Calculated properties

We ran r²SCAN on substitutional In on the Cd site at the Te-core 30° Shockley partial in cubic cadmium(II) telluride (CdTe) (space group F-43m) (Burgers vector 1/6⟨112⟩, line along ⟨110⟩, glide plane (111), lowest core structure found, one defect per 18.5 Å of line) (remark: this method missed its lab check in Si; includes the potential of a charged line, which depends on the cell) and found that its binding energy to the dislocation (positive if they attract, Fermi level 0.51 eV above the valence band) is 0.49 eV and its binding energy to the dislocation (positive if they attract, Fermi level 1.12 eV above the valence band) is 0.49 eV.
When Mo_Si at a 90° Si-core Shockley partial on the (0001) basal plane of hexagonal carborundum (SiC) (space group P63mc) (4H polytype, Burgers vector 1/3⟨1-100⟩, line along ⟨11-20⟩, glide plane (0001), core structure: glide set, with the single-period reconstruction, one defect per 12.3 Å of line) is calculated with r²SCAN (remark: this method missed its lab check in Si), the binding energy to the dislocation (positive if they attract, Fermi level 0.51 eV above the valence band) is 1.29 eV and the binding energy to the dislocation (positive if they attract, Fermi level 2.07 eV above the valence band) is 1.34 eV.
When Al on In's site at the P core of the 30° Shockley partial in InP (space group F-43m) (Burgers vector 1/6⟨112⟩, line along ⟨110⟩, glide plane (111), core structure: glide set, with its core atoms paired along the line, one defect per 16.7 Å of line) is calculated with r²SCAN (remark: this method missed its lab check in Si), the binding energy to the dislocation (positive if they attract, charge 0) is 0.15 eV.
We ran HSE06 on r2SCAN geometries on Mg interstitial at an a-type TED in hexagonal aluminium nitride (AlN) (space group P63mc) (Burgers vector 1/3⟨11-20⟩, line along [0001], glide plane (1-100), core structure: 4 ring, one defect per 10.0 Å of line) (remark: the same calculation in r2SCAN missed its lab check in Si; the clean core has a lower form, which was corrected for; the core shifts or is rebuilt, so it depends on the defects' spacing) and found that its binding energy to the dislocation (positive if they attract, Fermi level 0.5 eV above the valence band) is 3.30 eV and its binding energy to the dislocation (positive if they attract, Fermi level 3.72 eV above the valence band) is 6.91 eV.
We ran r²SCAN on Te_Si at the 60° perfect dislocation in cubic elemental silicon (Si) (space group Fd-3m) (Burgers vector 1/2⟨110⟩, line along ⟨110⟩, glide plane (111), core structure: glide set, with a 5/7 ring and its core atoms paired along the line, one defect per 15.4 Å of line) (remark: this method missed its lab check; the clean dislocation would itself be charged) and found that its binding energy to the dislocation (positive if they attract, Fermi level at mid-gap, charge +1 at the core and +2 in the bulk) is 0.96 eV.
When Ta-site W at an edge dislocation with b ∥ ⟨100⟩ in cubic tantalum metal (Ta) (space group Im-3m) (Burgers vector ⟨100⟩, line along ⟨011⟩, glide plane (011), one defect per 9.3 Å of line) is calculated with GGA-PBEsol (remark: the same calculation in r2SCAN missed its lab check), the binding energy to the dislocation (positive if they attract) is 0.13 eV.
When As_Al at the Al core of the perfect 60° dislocation in cubic aluminium arsenide (AlAs) (space group F-43m) (Burgers vector 1/2⟨110⟩, line along ⟨110⟩, glide plane (111), core structure: glide set, with a 5/7 ring and a single period, one defect per 16.1 Å of line) is calculated with HSE06 on r2SCAN geometries (remark: the same calculation in r2SCAN missed its lab check in Si), the binding energy to the dislocation (positive if they attract, Fermi level at mid-gap, charge 0 at the core and +1 in the bulk) is 2.96 eV and the binding energy to the dislocation (positive if they attract, charge 0) is 3.05 eV.
When As on Se's site at the Zn core of the 30° Shockley partial in ZnSe (space group F-43m) (Burgers vector 1/6⟨112⟩, line along ⟨110⟩, glide plane (111), core structure: glide set, unreconstructed, one defect per 16.0 Å of line) is calculated with HSE06 on r2SCAN geometries (remark: the same calculation in r2SCAN missed its lab check in Si; includes the potential of a charged line, which depends on the cell), the binding energy to the dislocation (positive if they attract, Fermi level 0.62 eV above the valence band) is 0.72 eV and the binding energy to the dislocation (positive if they attract, Fermi level 2 eV above the valence band) is 0.72 eV.
We ran r²SCAN on Si on P's site at the P core of the 30° Shockley partial in GaP (space group F-43m) (Burgers vector 1/6⟨112⟩, line along ⟨110⟩, glide plane (111), core structure: glide set, with its core atoms paired along the line, one defect per 15.4 Å of line) (remark: this method missed its lab check in Si; includes the potential of a charged line, which depends on the cell) and found that its binding energy to the dislocation (positive if they attract, Fermi level 0.29 eV above the valence band) is 0.83 eV and its binding energy to the dislocation (positive if they attract, Fermi level 1 eV above the valence band) is 0.83 eV.
When Cu on Ga's site at the threading edge (a-type) dislocation in GaN (space group P63mc) (Burgers vector 1/3⟨11-20⟩, line along [0001], glide plane (1-100), core structure: 8 ring, one defect per 10.4 Å of line) is calculated with HSE06 on r2SCAN geometries (remark: the same calculation in r2SCAN missed its lab check in Si; the clean core has a lower form, which was corrected for), the binding energy to the dislocation (positive if they attract, Fermi level 0.65 eV above the valence band) is 1.79 eV and the binding energy to the dislocation (positive if they attract, Fermi level 2.84 eV above the valence band) is 1.80 eV.
When substitutional Ru on the Pt site at the 1/2⟨110⟩ 60° dislocation in cubic platinum (Pt) (space group Fm-3m) (Burgers vector 1/2⟨110⟩, line along ⟨110⟩, glide plane (111), one defect per 8.3 Å of line) is calculated with GGA-PBEsol (remark: the same calculation in r2SCAN missed its lab check in other metals; only the best place tried, as it's hardly bound or is repelled), the binding energy to the dislocation (positive if they attract) is 0.01 eV.
When P substituting for Sb at the Sb core of a 90° Shockley partial in cubic gallium(III) antimonide (GaSb) (space group F-43m) (Burgers vector 1/6⟨112⟩, line along ⟨110⟩, glide plane (111), core structure: glide set, with the double-period reconstruction, one defect per 17.3 Å of line) is calculated with HSE06 on r2SCAN geometries (remark: the same calculation in r2SCAN missed its lab check in Si; an electronic state is unsure), the binding energy to the dislocation (positive if they attract, charge 0) is 0.40 eV.
We ran GGA-PBEsol on interstitial Ag at the 1/2⟨110⟩ edge dislocation in Ag (space group Fm-3m) (Burgers vector 1/2⟨110⟩, line along ⟨112⟩, glide plane (111), one defect per 9.9 Å of line) (remark: the same calculation in r2SCAN missed its lab check; may not be converged with the cell's size) and found that its binding energy to the dislocation (positive if they attract) is 1.89 eV.
We ran GGA-PBEsol on substitutional Ir on the Al site at the 1/2⟨110⟩ 60° dislocation in cubic aluminium (Al) (space group Fm-3m) (Burgers vector 1/2⟨110⟩, line along ⟨110⟩, glide plane (111), one defect per 8.5 Å of line) (remark: the same calculation in r2SCAN missed its lab check) and found that its binding energy to the dislocation (positive if they attract) is 0.31 eV.
When Na substituting for Zn at an a-type threading edge dislocation (TED) in hexagonal zinc(II) oxide (ZnO) (space group P63mc) (Burgers vector 1/3⟨11-20⟩, line along [0001], glide plane (1-100), core structure: 8 ring, one defect per 10.4 Å of line) is calculated with r²SCAN (remark: this method missed its lab check in Si), the binding energy to the dislocation (positive if they attract, charge -1) is 0.90 eV.
We ran r2SCAN on PBEsol geometries on substitutional Mo on the Au site at the 1/2⟨110⟩ 60° dislocation in cubic gold (Au) (space group Fm-3m) (Burgers vector 1/2⟨110⟩, line along ⟨110⟩, glide plane (111), one defect per 8.7 Å of line) (remark: this method missed its lab check in other metals; relaxed with another moment than this method's; only the best place tried, as it's hardly bound or is repelled) and found that its binding energy to the dislocation (positive if they attract) is -0.07 eV.
When C_i at the Lomer dislocation in cubic germanium (Ge) (space group Fd-3m) (Burgers vector 1/2⟨110⟩, line along ⟨110⟩, glide plane (001), core structure: 5/7 ring, one defect per 16.1 Å of line) is calculated with HSE06 on r2SCAN geometries (remark: the same calculation in r2SCAN missed its lab check in Si; may be much too strong, as the cell's other dislocations add to the shear; an electronic state is unsure; the crystal between the cell's cores is strongly sheared), the binding energy to the dislocation (positive if they attract, Fermi level 0.05 eV above the valence band) is 1.59 eV and the binding energy to the dislocation (positive if they attract, Fermi level 0.14 eV above the valence band) is 1.68 eV.
When H_i at the core of the undissociated screw dislocation in cubic gallium(III) arsenide (GaAs) (space group F-43m) (Burgers vector 1/2⟨110⟩, line along ⟨110⟩, core structure: glide set, reconstructed with a double period, one defect per 16.0 Å of line) is calculated with r²SCAN (remark: this method missed its lab check in Si), the binding energy to the dislocation (positive if they attract, Fermi level 0.14 eV above the valence band) is 1.35 eV and the binding energy to the dislocation (positive if they attract, Fermi level 0.79 eV above the valence band) is 1.56 eV.
When substitutional Au on the B site at the As-core 30° Shockley partial in cubic boron monoarsenide (BAs) (space group F-43m) (Burgers vector 1/6⟨112⟩, line along ⟨110⟩, glide plane (111), core structure: glide set, with its core atoms paired along the line, one defect per 13.5 Å of line) is calculated with dielectric-dependent r2SCAN hybrid on r2SCAN geometries (remark: the same calculation in r2SCAN missed its lab check in Si), the binding energy to the dislocation (positive if they attract, Fermi level at mid-gap, charge 0 at the core and -1 in the bulk) is 1.99 eV.
When substitutional Bi on the Cu site at the 1/2⟨110⟩ 60° dislocation in cubic copper (Cu) (space group Fm-3m) (Burgers vector 1/2⟨110⟩, line along ⟨110⟩, glide plane (111), one defect per 7.6 Å of line) is calculated with RPBE on PBEsol geometries (remark: the same calculation in r2SCAN missed its lab check), the binding energy to the dislocation (positive if they attract) is 0.61 eV.
When Cr_W at the 71° mixed 1/2⟨111⟩ dislocation in cubic wolfram (W) (space group Im-3m) (Burgers vector 1/2⟨111⟩, line along ⟨111⟩, glide plane (110), one defect per 8.2 Å of line) is calculated with GGA-PBEsol (remark: the same calculation in r2SCAN missed its lab check), the binding energy to the dislocation (positive if they attract) is 0.94 eV.